Simulation summary

BiNbTe3Se in Pmn21
functional: LDA
remark: doubtful: it includes the strain energy of another functional's geometry
formation energy per atom: -0.25 eV atom⁻¹

TeSe3 in Im-3m
functional: PET-OMAD-S (machine-learned potential)
formation energy per atom: 0.06 eV atom⁻¹